Calculated properties

| Formula | Space group | experiment | Functional | Static permittivity |
|---|---|---|---|---|
| CaWO4 | I41/amd | CaWO4 (I41/a): static permittivity = 10 (ceramic, microwave frequency, sintered 1150 C) | r2SCAN0 | 7.5 |